Simulation summary

bare W(110) versus amorphous TiO2 with 4.1 OH per nm², initial uptake of tetrakis(dimethylamido)hafnium after the inhibitor 3-hexyne (100 Pa; a full layer wherever it stays), precursor at 10 Pa; transition-state theory on optB88-vdW//r²SCAN+rVV10 (no better than guessing on published processes) (remark: r2SCAN+rVV10 missed its lab check on sticking probabilities; first steps on ideal surfaces, not a film's selectivity; one patch of a glass that a learned potential made; this approach missed its lab check on selectivity; uptake on TiO2 is rough; uptake on W(110) is rough); decadic logarithm of the uptake rate ratio r(W(110))/r(TiO2) at 150 °C -20.1; decadic logarithm of the uptake rate ratio r(W(110))/r(TiO2) at 250 °C -18.3; decadic logarithm of the uptake rate ratio r(W(110))/r(TiO2) at 350 °C -17.1